compound	symmetry	case	theory	calculated Eg^dir [eV]
Pb6S5Te	P2/m	(110) surface, 3.7 Å film	DFT-LDA	0.298